Calculated properties

At the r2SCAN+rVV10 level, InMe3 adsorbed on bare monoclinic HfO2(001) (adsorbed as the whole molecule, 0.95 per square nanometre) (remark: the surface is metastable, as it has a lower form) shows an energy cost of deforming the surface to its adsorbed geometry of 0.74 eV, an E_def(adsorbate) of 1.40 eV, an adsorbate-surface interaction energy relative to the deformed fragments of -3.83 eV and a change in nonlocal dispersion energy on adsorption of -0.46 eV. At the r2SCAN+rVV10 level, trifluoroacetylacetone (enol) adsorbed on α-quartz SiO2(0001) with 9.7 geminal silanols per nm² (adsorbed as the whole molecule, 0.70 per square nanometre) shows an energy cost of deforming the surface to its adsorbed geometry of 0.24 eV, an E_def(adsorbate) of 0.02 eV, an adsorbate-surface interaction energy relative to the deformed fragments of -0.93 eV and a change in nonlocal dispersion energy on adsorption of -0.34 eV. According to r2SCAN+rVV10, Ti(NEt2)4 adsorbed on hydroxylated α-Al2O3(0001), with 15.3 bridging OH per nm² (adsorbed as the whole molecule, 0.73 per square nanometre) has an energy cost of deforming the surface to its adsorbed geometry of 0.02 eV, an E_def(adsorbate) of 0.14 eV, an adsorbate-surface interaction energy relative to the deformed fragments of -1.33 eV and a change in nonlocal dispersion energy on adsorption of -0.92 eV. At the r2SCAN+rVV10 level, InCl3/β-Si3N4(0001) with 6.0 NH2 and 6.0 NH per nm² (adsorbed as the whole molecule, 0.67 per square nanometre) shows an energy cost of deforming the surface to its adsorbed geometry of 0.58 eV, an E_def(adsorbate) of 0.35 eV, an adsorbate-surface interaction energy relative to the deformed fragments of -2.96 eV, a change in nonlocal dispersion energy on adsorption of -0.33 eV, a change in zero-point energy upon adsorption of 0.02 eV and a maximum harmonic frequency of the adsorbate of 351 cm-1. According to r2SCAN+rVV10, butanal adsorbed on Si(100)-(2×1), with one H on each dimer atom (coverage 0.85 per nm², intact) (remark: at best metastable, as a reacted form is lower in r2SCAN+rVV10) has an energy cost of deforming the surface to its adsorbed geometry of 0.02 eV, an E_def(adsorbate) of 0.01 eV, an adsorbate-surface interaction energy relative to the deformed fragments of -0.38 eV and a change in nonlocal dispersion energy on adsorption of -0.27 eV. According to r2SCAN+rVV10, Sr(C5Me5)2 adsorbed on bare Cu(111) (adsorbed as the whole molecule, 0.67 per square nanometre) has an energy cost of deforming the surface to its adsorbed geometry of 0.06 eV, an E_def(adsorbate) of 0.27 eV, an adsorbate-surface interaction energy relative to the deformed fragments of -1.90 eV and a change in nonlocal dispersion energy on adsorption of -1.01 eV. According to r2SCAN+rVV10, SiMe3Cl adsorbed on Si0.5Ge0.5(100)-(2×1), with one H on each dimer atom (adsorbed as the whole molecule, 0.82 per square nanometre) (remark: one random arrangement of the alloy) has an energy cost of deforming the surface to its adsorbed geometry of 0.01 eV, an E_def(adsorbate) of 0.00 eV, an adsorbate-surface interaction energy relative to the deformed fragments of -0.34 eV and a change in nonlocal dispersion energy on adsorption of -0.26 eV. At the r2SCAN+rVV10 level, SiCl4 adsorbed on bare Ru(0001) (coverage 0.99 per nm², intact) (remark: at best metastable, as a reacted form is lower in r2SCAN+rVV10) shows an energy cost of deforming the surface to its adsorbed geometry of 0.09 eV, an E_def(adsorbate) of 0.01 eV, an adsorbate-surface interaction energy relative to the deformed fragments of -0.91 eV, a change in nonlocal dispersion energy on adsorption of -0.60 eV, a change in zero-point energy upon adsorption of 0.01 eV and a maximum harmonic frequency of the adsorbate of 609 cm-1. According to r2SCAN+rVV10, 1,3-dimethylimidazol-2-ylidene adsorbed on hydroxylated anatase TiO2(001), with 4.7 terminal OH per nm² (adsorbed as the whole molecule, 0.78 per square nanometre) (remark: the real surface's reconstruction is left out; at best metastable, as a reacted form is lower in r2SCAN+rVV10) has an energy cost of deforming the surface to its adsorbed geometry of 0.98 eV, an E_def(adsorbate) of 0.10 eV, an adsorbate-surface interaction energy relative to the deformed fragments of -2.61 eV and a change in nonlocal dispersion energy on adsorption of -0.43 eV. At the r2SCAN+rVV10 level, Ge(100)-(2×1) with one H on each dimer atom and adsorbed MoO2Cl2 (adsorbed as the whole molecule, 0.78 per square nanometre) (remark: at best metastable, as a reacted form is lower in r2SCAN+rVV10) shows an energy cost of deforming the surface to its adsorbed geometry of 0.02 eV, an E_def(adsorbate) of 0.03 eV, an adsorbate-surface interaction energy relative to the deformed fragments of -0.53 eV, a change in nonlocal dispersion energy on adsorption of -0.33 eV, a change in zero-point energy upon adsorption of 0.01 eV and a maximum harmonic frequency of the adsorbate of 1018 cm-1. According to r2SCAN+rVV10, BF3 on hydroxylated wz-ZnO(10-10) (3.0 terminal OH, 3.0 bridging OH, 3.0 H2O per nm²) (adsorbed as the whole molecule, 0.75 per square nanometre) has an energy cost of deforming the surface to its adsorbed geometry of 1.03 eV, an E_def(adsorbate) of 1.86 eV, an adsorbate-surface interaction energy relative to the deformed fragments of -4.48 eV, a change in nonlocal dispersion energy on adsorption of -0.18 eV, a change in zero-point energy upon adsorption of 0.03 eV and a maximum harmonic frequency of the adsorbate of 1220 cm-1. At the r2SCAN+rVV10 level, HCl on hydroxylated bixbyite Y2O3(111) with 3.1 bridging OH per nm² (adsorbed as the whole molecule, 0.52 per square nanometre) (remark: at best metastable, as a reacted form is lower in r2SCAN+rVV10) shows an energy cost of deforming the surface to its adsorbed geometry of 0.01 eV, an E_def(adsorbate) of 0.00 eV, an adsorbate-surface interaction energy relative to the deformed fragments of -0.37 eV, a change in nonlocal dispersion energy on adsorption of -0.15 eV, a change in zero-point energy upon adsorption of 0.04 eV and a maximum harmonic frequency of the adsorbate of 2898 cm-1. At the r2SCAN+rVV10 level, AlMe3 adsorbed on AlN(0001), with NH2 on three in four of the top Al atoms and NH3 on the rest (adsorbed as the whole molecule, 1.00 per square nanometre) (remark: the slab has an unscreened polarization field) shows an energy cost of deforming the surface to its adsorbed geometry of 0.45 eV, an E_def(adsorbate) of 0.59 eV, an adsorbate-surface interaction energy relative to the deformed fragments of -2.22 eV and a change in nonlocal dispersion energy on adsorption of -0.37 eV. At the r2SCAN+rVV10 level, SiCl4 on Ir(111) bearing a (2×2) quarter layer of O at fcc sites (adsorbed as the whole molecule, 0.98 per square nanometre) (remark: at best metastable, as a reacted form is lower in r2SCAN+rVV10) shows an energy cost of deforming the surface to its adsorbed geometry of 0.03 eV, an E_def(adsorbate) of 0.04 eV, an adsorbate-surface interaction energy relative to the deformed fragments of -0.75 eV, a change in nonlocal dispersion energy on adsorption of -0.50 eV, a change in zero-point energy upon adsorption of 0.01 eV and a maximum harmonic frequency of the adsorbate of 623 cm-1. At the r2SCAN+rVV10 level, SiMeCl3 adsorbed on bare Mo(110) (adsorbed as the whole molecule, 0.89 per square nanometre) (remark: at best metastable, as a reacted form is lower in r2SCAN+rVV10) shows an energy cost of deforming the surface to its adsorbed geometry of 0.07 eV, an E_def(adsorbate) of 0.04 eV, an adsorbate-surface interaction energy relative to the deformed fragments of -0.92 eV and a change in nonlocal dispersion energy on adsorption of -0.48 eV. According to r2SCAN+rVV10, H2O2 on unpassivated, bare Rh(111) (adsorbed as the whole molecule, 1.01 per square nanometre) (remark: at best metastable, as a reacted form is lower in r2SCAN+rVV10) has an energy cost of deforming the surface to its adsorbed geometry of 0.03 eV, an E_def(adsorbate) of 0.02 eV, an adsorbate-surface interaction energy relative to the deformed fragments of -0.84 eV, a change in nonlocal dispersion energy on adsorption of -0.21 eV, a change in zero-point energy upon adsorption of 0.02 eV and a maximum harmonic frequency of the adsorbate of 3614 cm-1. At the r2SCAN+rVV10 level, O2 adsorbed on the clean β-Mo2N(001) surface (adsorbed as the whole molecule, 0.69 per square nanometre) (remark: the surface is metastable, as it has a lower form; at best metastable, as a reacted form is lower in r2SCAN+rVV10) shows an energy cost of deforming the surface to its adsorbed geometry of 0.55 eV, an E_def(adsorbate) of 1.61 eV, an adsorbate-surface interaction energy relative to the deformed fragments of -5.11 eV, a change in nonlocal dispersion energy on adsorption of -0.17 eV, a change in zero-point energy upon adsorption of 0.04 eV and a maximum harmonic frequency of the adsorbate of 743 cm-1. At the r2SCAN+rVV10 level, CF4 adsorbed on bare Ta(110) (coverage 0.81 per nm², intact) (remark: the program warned about an electronic state) shows an energy cost of deforming the surface to its adsorbed geometry of 0.00 eV, an E_def(adsorbate) of 0.00 eV, an adsorbate-surface interaction energy relative to the deformed fragments of -0.18 eV, a change in nonlocal dispersion energy on adsorption of -0.15 eV, a change in zero-point energy upon adsorption of 0.01 eV and a maximum harmonic frequency of the adsorbate of 1242 cm-1. According to r2SCAN+rVV10, AlMe3 adsorbed on bare monoclinic WO3(001) (adsorbed as the whole molecule, 0.92 per square nanometre) (remark: the gap nearly closes, so it's sensitive to the cell and method; at best metastable, as a reacted form is lower in r2SCAN+rVV10) has an energy cost of deforming the surface to its adsorbed geometry of 0.25 eV, an E_def(adsorbate) of 0.29 eV, an adsorbate-surface interaction energy relative to the deformed fragments of -1.82 eV and a change in nonlocal dispersion energy on adsorption of -0.41 eV. According to r2SCAN+rVV10, OH adsorbed on the clean GaN(10-10) surface (adsorbed as the whole molecule, 1.01 per square nanometre) has an energy cost of deforming the surface to its adsorbed geometry of 0.85 eV, an E_def(adsorbate) of 0.00 eV, an adsorbate-surface interaction energy relative to the deformed fragments of -3.76 eV, a change in nonlocal dispersion energy on adsorption of -0.08 eV, a change in zero-point energy upon adsorption of 0.14 eV and a maximum harmonic frequency of the adsorbate of 3768 cm-1. At the r2SCAN+rVV10 level, HF/a-Si2N2O (surface groups per nm²: 1.7 NH2, 3.4 OH, 3.4 NH) (adsorbed as the whole molecule, 0.85 per square nanometre) (remark: one small patch, and a learned potential made the glass; the surface is metastable, as it has a lower form) shows an energy cost of deforming the surface to its adsorbed geometry of 0.23 eV, an E_def(adsorbate) of 0.36 eV, an adsorbate-surface interaction energy relative to the deformed fragments of -1.50 eV, a change in nonlocal dispersion energy on adsorption of -0.08 eV, a change in zero-point energy upon adsorption of 0.05 eV and a maximum harmonic frequency of the adsorbate of 1857 cm-1. At the r2SCAN+rVV10 level, Zr(NMe2)4 adsorbed on bare TiN(100) (coverage 0.86 per nm², intact) shows an energy cost of deforming the surface to its adsorbed geometry of 0.61 eV, an E_def(adsorbate) of 1.69 eV, an adsorbate-surface interaction energy relative to the deformed fragments of -5.44 eV and a change in nonlocal dispersion energy on adsorption of -1.27 eV. At the r2SCAN+rVV10 level, atomic H adsorbed on 4H-SiC(000-1), with one H on each top C atom (coverage 1.02 per nm²) shows an energy cost of deforming the surface to its adsorbed geometry of 0.00 eV, an adsorbate-surface interaction energy relative to the deformed fragments of -0.08 eV, a change in nonlocal dispersion energy on adsorption of -0.03 eV, a change in zero-point energy upon adsorption of 0.02 eV and a maximum harmonic frequency of the adsorbate of 228 cm-1.